{"compound": "Zn4SiGeO8", "space_group": "C2/m", "method": "r²SCAN", "median optical transition energy E_med [eV]": 10.94}
{"compound": "hexagonal bismuth fluoride BiF₃", "space_group": "P6₃/mmc", "method": "HSE06+BSE", "median optical transition energy E_med [eV]": 7.026}
{"compound": "orthorhombic magnesium gallium telluride MgGa₂Te₄", "space_group": "Fmm2", "method": "HSE", "median optical transition energy E_med [eV]": 4.982}
{"compound": "stannite Cu₂ZnSiS₄", "space_group": "I-42m", "system": "+1.6% (110) biaxial strain", "method": "GGA-PBEsol", "median optical transition energy E_med [eV]": 5.249, "total energy per atom referenced to zero strain [meV atom⁻¹]": 4.213, "mean in-plane normal stress in the tension-positive convention [GPa]": 2.474}
{"compound": "tetragonal barium calcium titanium oxide Ba₂Ca₄TiO₈", "space_group": "I4/mmm", "system": "using the Ba₂Sr₄TiO₈ cell parameters", "method": "r²SCAN", "median optical transition energy E_med [eV]": 7.718}
{"compound": "rhombohedral IrBO₃", "space_group": "R-3c", "method": "LAK", "median optical transition energy E_med [eV]": 7.645}
{"compound": "tetragonal SrSnO₃", "space_group": "I4/mcm", "system": "uniaxial strain ε = -1.2% along [110]", "method": "r²SCAN", "median optical transition energy E_med [eV]": 9.595, "total energy per atom referenced to zero strain [meV atom⁻¹]": 1.551, "stress along the uniaxial loading direction (positive for tension) [GPa]": -2.900}
{"compound": "rock-salt SnTe", "space_group": "Fm-3m", "method": "r²SCAN", "median optical transition energy E_med [eV]": 1.431}
{"compound": "Pb2Zn2SeTe3", "space_group": "P-4m2", "system": "at 1.5 GPa", "method": "EV93", "median optical transition energy E_med [eV]": 3.665}
{"compound": "tetragonal AgAlGeS₄", "space_group": "I-4", "method": "TASK", "median optical transition energy E_med [eV]": 7.620}
{"compound": "GeTiO3", "space_group": "P4mm", "system": "on the lattice of GeZrO3", "method": "r²SCAN", "median optical transition energy E_med [eV]": 6.278}
{"compound": "2H-WTe2", "space_group": "P63/mmc", "system": "+1.5% uniaxial strain along [11-20]", "method": "HLE17", "median optical transition energy E_med [eV]": 3.104}